{"compound": "bare AlN(10-10)", "system": "reaction MoO2Cl2 → MoO2Cl* + Cl* (dissociative adsorption), 0.93 nm² cell", "method": "rev-vdW-DF2//r²SCAN+rVV10", "remark": "not checked against measurements", "reaction energy with the separated reactants as the zero of energy, to the product [eV]": -4.29}
{"compound": "reaction Co(Me-amd)* → Co(CH3NC(CH3)NCH2)* + H* on Co/Si-terminated CoSi2(110)", "system": "Me-amd: N,N'-dimethylacetamidinate", "method": "RPBE//rev-vdW-DF2", "remark": "this method puts whole depositions too far uphill", "energy of reaction with all species adsorbed separately [eV]": 0.21}
{"compound": "reaction IrO(EtCp)* → Ir(EtCp)* + O* on Ir(111)", "method": "rev-vdW-DF2", "remark": "this method puts whole depositions too far uphill", "energy of reaction with all species adsorbed separately [eV]": -0.27}
{"compound": "amorphous Si3N4 functionalized with NH2 (4.3/nm²) and NH (4.3/nm²)", "system": "etch step (*N)3SiF + HF(g) + H2O(g) → (*N)2SiF2 + *NH + H2O(g) (HF breaking the Si-N back bond, with H2O as the proton's relay), 1.16 nm² slab cell, reaction at the Si with starting bonds of 1.61 Å to F and 1.74, 1.74 and 1.75 Å to N, of which the 1.74 Å one is cleaved", "method": "HSE06-D3(BJ)//r²SCAN+rVV10 with a CCSD(T) cluster correction", "remark": "not checked against measurements; its edge-sharing tetrahedra may be unusually reactive; one patch of a glass that a learned potential made; one site of one small amorphous model; the surface is metastable, as it has a lower form", "overall reaction energy (isolated reactants to isolated products) [eV]": -1.09, "reaction energy ΔEr (free reactants to adsorbed products, desorption excluded) [eV]": -1.74, "desorption energy of the gas-phase product [eV]": 0.65}
{"compound": "the reaction MoO2Cl2* + SiH3* → MoO2Cl* + SiH3Cl* on Mo(111)", "method": "optB88-vdW//rev-vdW-DF2", "remark": "this method puts whole depositions too far uphill", "energy of reaction with all species adsorbed separately [eV]": 1.23}
{"compound": "CoCl2* + BH2* → CoCl* + BH2Cl* on Co(0001)", "method": "rev-vdW-DF2", "remark": "this method puts whole depositions too far uphill", "energy of reaction with all species adsorbed separately [eV]": 0.31}
{"compound": "reaction W((CH3)3CN)(N(CH3)2)* → W((CH3)3CN)* + N(CH3)2* on Si-terminated tetragonal WSi2(112)", "method": "rev-vdW-DF2", "remark": "this method puts whole depositions too far uphill", "energy of reaction with all species adsorbed separately [eV]": 0.00}
{"compound": "SiH2CH2CHCH2(ads) → CH2CHCH2(ads) + SiH2(ads) on IrSi(011) with Si termination, axes b < a < c", "method": "optB88-vdW//rev-vdW-DF2", "remark": "not checked against measurements", "energy of reaction with all species adsorbed separately [eV]": -0.14}
{"compound": "surface dissociation step AlHF2* + * → AlF2* + H* on Al/Rh-terminated RhAl(110)", "method": "optB88-vdW//rev-vdW-DF2", "remark": "this method puts whole depositions too far uphill", "energy of reaction with all species adsorbed separately [eV]": 0.01}
{"compound": "clean W(110) surface", "system": "reaction HfCp(NMe2)3 → C11H22HfN3* + H* (by C-H scission; HfCp(NMe2)3 = (cyclopentadienyl)tris(dimethylamido)hafnium) at a full inhibitor layer of ethanol (bound by EtOH → C2H5O* + ½ H2; 6.7 per nm²), 1.48 nm² periodic slab model", "method": "rev-vdW-DF2//r²SCAN+rVV10", "remark": "not checked against measurements; a product has no bond to the surface, and might desorb", "ΔE, separated reactants → adsorbed products [eV]": 0.48}
{"compound": "a-SiO2 with a free-OH surface coverage of 1.4 groups/nm²", "system": "etch step (*O)3SiF + HF(g) + HF(g) → (*O)2SiF2 + *OH + HF(g) (HF breaking the Si-O back bond, with a second HF as the proton's relay), 1.45 nm² slab cell, reaction at the Si with starting bonds of 1.58 Å to F and 1.63, 1.63 and 1.65 Å to O, of which the 1.65 Å one is cleaved", "method": "HSE06-D3(BJ)//r²SCAN+rVV10", "remark": "not checked against measurements; one patch of a glass that a learned potential made; one site of one small amorphous model; the surface is metastable, as it has a lower form", "overall reaction energy at the best site identified (reactants and products both separated) [eV]": -2.05}
{"compound": "amorphous Al2O3 with 7.2×10¹⁴ OH/cm²", "system": "reaction [C4H10O3Si]H* + MoO2Cl2 → [C4H10O3Si]MoO2Cl* + HCl at a full inhibitor layer of butyltrihydroxysilane (bound by Si(nBu)(OH)3 + OH* → SiC4H11O3* + H2O; 3.6 per nm²), 1.11 nm² periodic slab model", "method": "optB88-vdW//r²SCAN+rVV10", "remark": "not checked against measurements; one patch of a glass that a learned potential made; the slab has a lower form", "overall reaction energy, separated reactants to separated products [eV]": -0.14}